CoTeI in P2₁/m by DFT (LDA) (remark: doubtful: the gap is so narrow that the bands may be inverted) => electron effective mass 0.39 electron masses